DFT results

WTaAs₂ (Pmm2), uniaxial [001] strain of -1%; BLYP; DOS within ~0.2 eV of E_F: 0.401 states/eV per atom; mean magnitude of the group velocity on the Fermi surface: 4.472 10⁵ m/s
AuMn₃La₂Si₄ (P-4m2), under biaxial strain of +0.5% in the (001) plane; LDA (remark: doubtful); DOS within ~0.2 eV of E_F: 0.901 states/eV per atom
face-centered cubic Ni; PBEsol; DOS within ~0.2 eV of E_F: 1.649 states/eV per atom; mean magnitude of the group velocity on the Fermi surface: 2.842 10⁵ m/s; spin polarisation near the Fermi level: -79.28 %; G_Hill: 105.7 GPa; modulus of elasticity (Hill average): 274.4 GPa; elastic stiffness coefficient c44: 147.5 GPa [measured: shear modulus = 79.3 GPa (cold drawn), Young's modulus = 210 GPa (298 K), C44 = 118 GPa (fcc, single crystal, 298 K)]
Si3C2Ge (P3m1); PW91; DOS within ~0.2 eV of E_F: 0.206 states/eV per atom
CrW2CN2 (Amm2); r2SCAN; DOS within ~0.2 eV of E_F: 0.426 states/eV per atom
Hg₂La (P6/mmm); PBEsol; DOS within ~0.2 eV of E_F: 0.660 states/eV per atom; direction-averaged Drude plasma frequency: 5.053 eV; bare in-plane plasma frequency ω_p,ab: 4.293 eV; unscreened plasma frequency along c: 6.304 eV; (ρλ)_avg over directions: 12.14 10⁻¹⁶ Ω m²; bulk resistivity × MFP, basal plane: 17.15 10⁻¹⁶ Ω m²
rock-salt TiN (Fm-3m); PBE+SOC; DOS within ~0.2 eV of E_F: 0.407 states/eV per atom; mean magnitude of the group velocity on the Fermi surface: 7.236 10⁵ m/s
Pt₂ZrLi (Fm-3m), at p = 4 GPa; PW91; DOS within ~0.2 eV of E_F: 0.477 states/eV per atom; mean magnitude of the group velocity on the Fermi surface: 7.448 10⁵ m/s
Al₂Rh (P4/mmm); revPBE; DOS within ~0.2 eV of E_F: 0.428 states/eV per atom; mean magnitude of the group velocity on the Fermi surface: 7.067 10⁵ m/s; G_Hill: 62.40 GPa; modulus of elasticity (Hill average): 160.0 GPa; elastic stiffness coefficient c11: 238.5 GPa; elastic stiffness coefficient c12: 31.42 GPa
TiHfCN (R3m), +1.2% uniaxial strain along [0001]; PBE; DOS within ~0.2 eV of E_F: 0.314 states/eV per atom; mean magnitude of the group velocity on the Fermi surface: 6.342 10⁵ m/s; energy difference ΔE with respect to the unstrained lattice: 1.992 meV/atom; uniaxial stress (+ tensile, − compressive): 5.081 GPa
Ta₂ZrC₃ (P-3m1); revPBE; DOS within ~0.2 eV of E_F: 0.280 states/eV per atom
Sc (Im-3m); revPBE; DOS within ~0.2 eV of E_F: 2.581 states/eV per atom; mean magnitude of the group velocity on the Fermi surface: 2.230 10⁵ m/s
TaW3N4 (Amm2), +1% biaxial strain in the (001) plane; r2SCAN; DOS within ~0.2 eV of E_F: 0.444 states/eV per atom; energy difference ΔE with respect to the unstrained lattice: 5.018 meV/atom; average in-plane stress (tensile positive): 7.830 GPa
RbC₈ (P6/mmm), under biaxial strain of -2% in the (0001) plane; PBE+D3; DOS within ~0.2 eV of E_F: 0.228 states/eV per atom; average in-plane stress (tensile positive): -13.99 GPa
ZrHfN₂ (P-6m2), uniaxial [0001] strain of +1.2%; vdW-DF-C09; DOS within ~0.2 eV of E_F: 0.296 states/eV per atom; energy difference ΔE with respect to the unstrained lattice: 2.917 meV/atom; uniaxial stress (+ tensile, − compressive): 6.040 GPa
La3AlC (Pm-3m); PBE; DOS within ~0.2 eV of E_F: 0.789 states/eV per atom
CsCl-type RuTi; LDA; DOS within ~0.2 eV of E_F: 0.275 states/eV per atom; mean magnitude of the group velocity on the Fermi surface: 6.836 10⁵ m/s; G_Hill: 117.7 GPa; modulus of elasticity (Hill average): 305.1 GPa; elastic stiffness coefficient c11: 467.5 GPa; elastic stiffness coefficient c12: 140.3 GPa
PtCoHf₂Si₄ (Pm); r2SCAN; DOS within ~0.2 eV of E_F: 0.373 states/eV per atom
CuAgTi₂ (P4mm); WC; DOS within ~0.2 eV of E_F: 0.577 states/eV per atom; mean magnitude of the group velocity on the Fermi surface: 3.872 10⁵ m/s
hcp Al, initial structure: hcp; PBE; DOS within ~0.2 eV of E_F: 0.425 states/eV per atom; mean magnitude of the group velocity on the Fermi surface: 14.62 10⁵ m/s; G_Hill: 22.30 GPa; modulus of elasticity (Hill average): 60.77 GPa; elastic stiffness coefficient c11: 118.4 GPa; elastic stiffness coefficient c12: 55.66 GPa [measured: Al (Fm-3m): shear modulus = 26 GPa (typical value), Young's modulus = 70.3 GPa (isotropic)]
Al₄Ru₃ (Cm); r2SCAN; DOS within ~0.2 eV of E_F: 0.525 states/eV per atom
Na₃SbAs₂Cl₂ (Fmm2), at p = 6 GPa; LDA (remark: doubtful); DOS within ~0.2 eV of E_F: 0.326 states/eV per atom
LaB₆ (Pm-3m), under +3% shear between [110] and [001]; rev-vdW-DF2; DOS within ~0.2 eV of E_F: 0.138 states/eV per atom; energy difference ΔE with respect to the unstrained lattice: 2.776 meV/atom; shear stress: 2.828 GPa
Al₆CuIr (P-6m2); revTPSS; DOS within ~0.2 eV of E_F: 0.320 states/eV per atom
Al₃Ni₂Pt (Fmm2), uniaxial [100] strain of -2.4%; PBEsol; DOS within ~0.2 eV of E_F: 0.404 states/eV per atom; energy difference ΔE with respect to the unstrained lattice: 5.678 meV/atom; uniaxial stress (+ tensile, − compressive): -5.593 GPa
MoTaSe₄, two-dimensional crystal, uniaxially strained in-plane by -2%, normal to a shortest lattice vector; LDA; DOS within ~0.2 eV of E_F: 0.652 states/eV per atom; energy difference ΔE with respect to the unstrained lattice: 4.240 meV/atom; uniaxial stress as force per unit width (positive for tension): -2.031 N/m
Ga₂Sr (P6/mmm); PBEsol; DOS within ~0.2 eV of E_F: 0.452 states/eV per atom; mean magnitude of the group velocity on the Fermi surface: 5.515 10⁵ m/s
InAg₆Si (P4/mmm), biaxially strained by +1.5% in the (001) plane, cell otherwise fixed; r2SCAN; DOS within ~0.2 eV of E_F: 0.293 states/eV per atom; energy difference ΔE with respect to the unstrained lattice: 4.432 meV/atom; average in-plane stress (tensile positive): 2.813 GPa
Pb2TiRuO6 (Pmm2), -0.8% biaxial strain in the (001) plane; r2SCAN (remark: doubtful: the k-mesh, or the interpolation on it, may be too coarse); DOS within ~0.2 eV of E_F: 0.144 states/eV per atom; spin polarisation near the Fermi level: -80.84 %
TaSe₂, two-dimensional crystal; LDA; DOS within ~0.2 eV of E_F: 0.620 states/eV per atom
Heusler SnAg₂Li; optB88-vdW; DOS within ~0.2 eV of E_F: 0.241 states/eV per atom; mean magnitude of the group velocity on the Fermi surface: 11.48 10⁵ m/s
Ga₂IrMn (P4/mmm); PBEsol; DOS within ~0.2 eV of E_F: 0.380 states/eV per atom; mean magnitude of the group velocity on the Fermi surface: 5.548 10⁵ m/s; spin polarisation near the Fermi level: -11.35 %; largest on-site spin moment: 2.374 μ_B